When the point defect Ti_C in 4H-SiC (4H, Ti on the C(h) site, off-center (interstitial–vacancy-like), q = +1, 1 unpaired electron, 1×10²⁰ cm⁻³, no free-carrier scattering) is calculated with PBEsol (partly with r²SCAN force constants) + T-matrix and Boltzmann transport (remark: the same calculation in r2SCAN missed its lab check on dopants that give free carriers; the defect's scattering is probably a little low; leaves out scattering by the defect's spin or reorientation; from a small supercell, whose images affect the defect strongly), the 300 K lattice thermal conductivity k⊥c is 151 W/(m·K) and the κL ∥ c at 300 K is 139 W/(m·K). We ran RPBE ΔSCF on r²SCAN+rVV10 geometries on a C atom (bonded to 3 H and N; C-N 1.47 Å; one of 6 alike) of intact adsorbed Ti(NMe2)4 on pristine NiAl(110) (surface coverage 1.08 nm⁻²) (remark: not checked against measurements) and found that its core-level C 1s binding-energy shift (relative to C bonded to 3 H and N in gaseous Ti(NMe2)4, a mean over 8 such atoms, after adding the adsorbate-free surface's work function) is -0.74 eV. When the reaction Si-O + HBr → Si-Br + H-O of one molecule with one Si-O bond in glassy HfSiO4 (at one 1.6 Å bond picked for a low transition state and for a low product, with the attacked Si bonded to 4 O, and the leaving O to 2 Si at an angle of 130° to the bond, before the molecule comes) is calculated with r²SCAN+rVV10 (remark: a learned potential made the glass), the net charge on the attacked Si by Bader partitioning is 3.25 e and the Bader charge on the leaving O atom is -1.63 e. We ran r2SCAN on hydrogen interstitial near the heterointerface of an amorphous Al2O3 film on amorphous InGaZnO4 (amorphous Al2O3 layer, 5.2 Å away from interface 2, bonded to 1 oxygen when the charge is +1 and to 1 aluminum when it is -1) (remark: one site in one model; one charge is only metastable; its depth differs with its charge; the same calculation in HSE06 missed its lab check) and found that its thermodynamic transition level ε(+1/-1) relative to the valence band maximum of amorphous InGaZnO4 is 2.82 eV. When an O atom (bonded to 3 In and 1 Ga; 3.56 Å from the defect) at an O vacancy (charge 0; the missing O was bonded to 3 In and 1 Ga; nearest metals Ga at 1.6 Å, In at 2.0 Å, In at 2.3 Å, In at 2.7 Å and Ga at 3.4 Å) in amorphous In-Ga-O with In:Ga = 3:1 is calculated with r2SCAN (remark: such values missed their lab check; a learned potential made the glass; it may ionize in a larger cell), the ¹⁷O C_Q is 2.57 MHz and the asymmetry ηQ of the quadrupole coupling tensor is 0.28. We ran r²SCAN+rVV10 on r²SCAN geometries on Co_i in amorphous Hf2Si2O5N2 (EF = Eg/2 above the VBM) (remark: not checked against measurements; a learned potential made the glass) and found that its equilibrium charge state is 2 e. We ran r²SCAN with semicore states on an O atom (bonded to 2 Ga and 1 Zn at 1.84 to 1.91 Å) in amorphous multicomponent oxide with In, Ga and Zn cations in a mole ratio of 1:3:6 (pristine structure from quench run 8) (remark: such values missed their lab check; a learned potential made the glass) and found that its ¹⁷O C_Q is 5.73 MHz. When an added hydrogen atom in amorphous Ru37Ta37N26 (single periodic cell, energetically preferred site, surrounded by Ru at 1.74 Å, Ru at 1.75 Å, Ta at 2.17 Å, static energies without ZPE) is calculated with PBEsol on rescaled r²SCAN geometries (remark: not checked against measurements; a learned potential made the glass), the absorption energy per atom at the most stable site relative to H2 gas is -0.33 eV. We ran optB86b-vdW on r²SCAN geometries on vacancy-assisted rhenium migration in V2N (space group P-31m, No. 162) (on the V sublattice, in a pair with one V vacancy) (remark: the same calculation in r2SCAN missed its lab check) and found that its Ea for diffusion at constant cv is 2.90 eV. When an O atom (of a hydroxyl; neighbours Ga at 1.85 Å (which has 4 O), Zn at 1.97 Å (4 O); H at 0.984 Å; 0.98 Å from the defect) at interstitial H (charge +1; as a hydroxyl; nearest metals Ga at 2.4 Å, Zn at 2.5 Å, Ga at 2.6 Å, Zn at 3.1 Å and Zn at 3.1 Å) in amorphous Ga-Zn-O with Ga:Zn = 1:1 is calculated with r2SCAN (remark: not checked against measurements; a learned potential made the glass; includes a lasting rearrangement of the glass; without the cell's charged background, about 0.2 eV higher per unit of positive charge; with the core hole its sign may differ), the initial-state oxygen 1s core-electron binding energy minus its mean value in the film without defects is 0.51 eV and the initial-state chemical shift of the O 1s XPS binding energy from the same atom's defect-free value is 0.69 eV. We ran LAK on r²SCAN geometries on a Ga atom (bonded to 4 O; 2.54 Å from the defect) at an O vacancy with one H 4.6 Å away (charge +1; as H on metal; the missing O was bonded to 1 In and 3 Zn; the metals nearest to the vacant site are Zn at 1.9 Å, Zn at 2.3 Å, In at 2.6 Å, Zn at 2.9 Å and Ga at 3.2 Å) in a-InGaZnO4 obtained at a quenching rate of 270 K ps⁻¹ (remark: such values missed their lab check; a learned potential made the glass; includes a lasting rearrangement of the glass; the sign means little, as η is near 1) and found that its ⁷¹Ga QCC (C_Q) is -18.0 MHz. When a bilayer of GaSe-type GaInS2 (S-Ga-In-S from the bottom) on HfSe2 midway between AbC AbbA and AbC BccB stacking (stacking written from the bottom layer up, anion sites capitalized, lattice mismatch fully accommodated by strain) is calculated with r²SCAN+rVV10 (remark: not checked against measurements), the energy relative to AbC AbbA stacking is 21.97 meV per unit cell, the interlayer distance between facing atomic planes is 3.266 Å and the potential step (top vacuum minus bottom vacuum) is -357.8 mV. When an O atom (bonded to 3 In and 1 Ga; 3.01 Å from the defect) at an O vacancy (charge 0; the missing O was bonded to 1 In, 1 Ga and 1 Zn; nearest metals Ga at 1.7 Å, In at 1.8 Å, Zn at 1.9 Å, Ga at 3.7 Å and In at 4.0 Å) in amorphous multicomponent oxide with In, Ga and Zn cations in a mole ratio of 1:2:1 is calculated with r2SCAN (remark: not checked against measurements; a learned potential made the glass; with the core hole its sign may differ), the initial-state oxygen 1s core-electron binding energy minus its mean value in the film without defects is 0.17 eV and the initial-state chemical shift of the O 1s XPS binding energy from the same atom's defect-free value is 0.11 eV. When Sr on Zr's site next to Ta on Zr's site in monoclinic ZrO2 (space group P21/c) (charge -1, atom: O with 1 Ta at 1.95 Å, 1 Zr at 2.00 Å and 1 Sr at 2.29 Å, 2.0 Å from the defect) is calculated with r2SCAN, the ground-state partial charge on oxygen from Bader analysis is -1.25 e and the Bader charge difference Δq of O (defective minus pristine crystal) is 0.05 e. When the reaction MoCp2Cl2(g) + 10/3 O3(g) → Mo(s) + Cl2(g) + 10 CO(g) + 5 H2(g) is calculated with RPBE//rev-vdW-DF2 (remark: this method missed its lab check, putting depositions too far uphill), the ZPE-uncorrected reaction energy (electronic energies only) is -12.11 eV, the ΔG at 200 °C with each gas at 1 bar is -21.80 eV, the ΔG at 300 °C with each gas at 1 bar is -23.53 eV and the ΔG at 400 °C with each gas at 1 bar is -25.26 eV. When the (Ga_i + P_N) complex in wurtzite GaN (total spin moment of 1 μB in the +2 charge state and 0 μB in the +1 charge state) is calculated with HISS + one-dimensional multiphonon theory with HSE06 coupling (remark: one charge is never the lowest (negative U); such values missed their lab check badly, and real capture can be far faster), the electron trapping cross-section at 300 K, direct multiphonon mechanism, trap charge +2 before capture is 6.1e-16 cm².